- V on 1L 1T-SnS2 (one adsorbed atom): transition-state theory on PBEsol (remark: the same calculation in r2SCAN+rVV10 missed its lab check on barriers; the prefactor is assumed, and may be tenfold off) site-to-site jump frequency per path along the easiest direction at 25 °C 8.2e-14 s⁻¹, site-to-site jump frequency per path along the easiest direction at 100 °C 1.6e-08 s⁻¹, site-to-site jump frequency per path along the easiest direction at 250 °C 0.019 s⁻¹, site-to-site jump frequency per path along the easiest direction at 400 °C 48 s⁻¹
- the reaction CH3CH2OH* → CH3CHOH* + H* on Rh(111) precovered with 1.9 (Cp) per nm², 1.57 nm² cell: RPBE//rev-vdW-DF2 (remark: any barrier to entering the layer is left out) TS energy vs. gas-phase reactant 1.00 eV
- aluminium nitride (P63mc), ordered alloy with boron at a site fraction x = 1/8 on the aluminum sublattice, WZ structure, P3m1 Al7BN8 cell, charge state q = 0, (10-10)[-12-10] shear loading, other σij = 0: RPBE (remark: not checked against measurements; the structure may change to another form before the highest stress; earlier instabilities weren't tested; the guest probably rearranges at a first, lower peak) ideal shear strength (a later, higher peak of the true stress) 14.7 GPa
- titanium cluster containing 4 atoms, supported on silver(111), unreacted with the surface: RPBE (remark: the same calculation in r2SCAN+rVV10 missed its lab check) E(heaped or upright) − E(flat-lying) 0.02 eV
- clean m-HfO2(-111), Hf atom (bonded to 4 I, and to 2 O of the surface) of intact adsorbed HfI4, adsorbed at an areal density of 0.76/nm²: r2SCAN on r2SCAN+rVV10 geometries Hf Bader charge (ground state) 2.26 e, q_Bader(Hf) with the core hole (hole charge included) 2.12 e, core-hole-induced increase in the adsorbate's Bader electron count (overestimates CT) 0.38
- TaSi2 (P6222), O migration by the interstitial mechanism, at the highest saddle for diffusion within the (001) plane, O next to 2 Si and 1 Ta: r2SCAN partial charge on oxygen from Bader analysis -1.68 e, QTAIM atomic basin volume of O 9.8 Å^3
- 4H-carborundum, Be substitutional on C (Be_C), 4H polytype, charge +1, spin 3/2, on the quasi-cubic site of C, about C3v symmetry, nucleus: Si with 3 C at 1.87 Å and 1 Be at 2.10 Å, 2.1 Å from the atom with the most spin, mean of 3 alike: HSE06 (remark: this charge is never the stable one) spin-up minus spin-down electron count in the atom's Voronoi cell 0.217 electrons, local s-channel spin population (PAW-sphere projection) 0.012 electrons, local p-channel spin population (PAW-sphere projection) 0.101 electrons, d-orbital spin population in the atom's PAW sphere 0.022 electrons
- reaction cyclo[C(CH3)N(CH3)SiHN(CH3)]* → SiHN(C(CH3)(NCH3))(CH3)* on Ni/Si-terminated NiSi(010) (axes b < a < c): harmonic transition-state theory on RPBE//rev-vdW-DF2 lg(k_fwd/s⁻¹) at 200 °C 13.0, lg(k_fwd/s⁻¹) at 300 °C 13.1, lg(k_fwd/s⁻¹) at 400 °C 13.1, log10 of the reverse rate coefficient in s⁻¹ at 300 °C 11.7
- diamond-cubic Ge (Fd-3m), Co on Ge's site, at the measured lattice, charge 0, spin 1/2, about C3v symmetry, nucleus: Ge with 4 Ge at 2.44 to 2.45 Å, 4.01 Å from the atom with the most spin, mean of 3 alike: HSE06 (remark: may be spin-contaminated) spin-up minus spin-down electron count in the atom's Voronoi cell 0.005 electrons, local s-channel spin population (PAW-sphere projection) 0.004 electrons, d-orbital spin population in the atom's PAW sphere -0.001 electrons
- Si (Fd-3m), Be on Si's site at the perfect screw dislocation, Burgers vector 1/2⟨110⟩, line along ⟨110⟩, core structure: glide set, reconstructed with a double period, one defect per 15.4 Å of line: HSE06 on r2SCAN geometries (remark: not checked against measurements) most stable charge state at the dislocation core with the Fermi level at mid-gap -1 e, ground-state charge of the defect in bulk material away from the dislocation, EF at the middle of the band gap -2 e, (0/-1) transition level above the bulk valence band maximum for the defect at the dislocation core 0.47 eV, (-1/-2) transition level above the bulk valence band maximum for the defect at the dislocation core 0.74 eV, charge transition level ε(0/-1) in the bulk, relative to the VBM 0.12 eV, charge transition level ε(-1/-2) in the bulk, relative to the VBM 0.40 eV
- Cu(P(CH3)3)(acac) adsorbed on Al-terminated θ-CuAl2(001) precovered with 21.9 Cu per nm², 1.83 nm² cell, acac: acetylacetonate: optB88-vdW//rev-vdW-DF2 (remark: the same calculation in rev-vdW-DF2 missed its lab check on clean surfaces; the surface itself rearranges; a bond is so stretched that an adsorbate may be little more than its pieces; the layer rearranges into a lower form than its reference; an adsorbed state may be short-lived; it may split as it lands; the layer is metastable) adsorption energy E_ads (negative = bound) -2.95 eV
- bare SnO2 rutile (110) surface, reacted SiMe3Cl (split into C3H9Si (on O) and Cl (on Sn)), adsorbed at an areal density of 0.78/nm²: r2SCAN on r2SCAN+rVV10 geometries (remark: other products may be lower) change in vacuum level on adsorption (after minus before) -0.51 eV
- amorphous oxide of In and Ga in the atomic ratio 1:2, Ga atom (bonded to 5 O at 1.89 to 1.97 Å), defect-free, melt-quenched sample 3: r2SCAN (remark: such values missed their lab check; a learned potential made the glass) ⁷¹Ga quadrupole coupling C_Q (eQV_zz/h) -9.8 MHz, electric-field-gradient (EFG) asymmetry η 0.83
- uncovered (111) face of platinum, surface Pt atom (bonded to H and 9 Pt; 0.1 Å above the adsorbate-free surface's top heavy atom) beside the adsorbed product of the step OH* → O* + H* (earlier: OH is adsorbed alone), adsorbed at an areal density of 0.94/nm²: PBEsol ΔSCF on r2SCAN+rVV10 geometries (remark: the program warned about the relaxation's electronic state; the product may have lower forms) Pt 4f7/2 core-level binding energy relative to EF (calibrated against one experimental peak) 71.47 eV, Pt 4f7/2 core-level shift with respect to the substrate line 0.41 eV
- α-AlF3(01-12) with a single AlF3 ad-unit, reaction Al(dmae)2* + F* + Hdmae(g) → Al(dmae)3* + HF(g) (dmae = 2-dimethylaminoethoxide) at the added Al atom (originally bonded to 5 F), in-plane supercell area: 1.92 nm2: ωB97M-V//r2SCAN+rVV10 (remark: not checked against measurements) reaction energy of the ligand uptake step -0.35 eV
- clean α-Al2O3(0001), surface Al atom (bonded to 3 O, and to F of the adsorbate; 0.2 Å above the adsorbate-free surface's top heavy atom) beside intact adsorbed CH3F, adsorbed at an areal density of 0.73/nm²: r2SCAN ΔSCF on r2SCAN+rVV10 geometries (remark: its lab check passed, but had no case like this; its calibration, in a metal, may not carry over) Al 2p3/2 BE (vs. E_vac of the adsorbate-free surface, one-point calibration to experiment) 78.91 eV